Computed values

r2SCAN on HSE06 geometries run on c-boron nitride, copper-for-boron substitution, charge -1, spin 1/2, about Cs symmetry, nucleus: B with 4 N at 1.49 to 1.58 Å, 2.6 Å from the atom with the most spin finished: C_Q(¹¹B) = -0.69 MHz, ∫(ρ↑ − ρ↓) dV over the atom's Voronoi cell = -0.001 electrons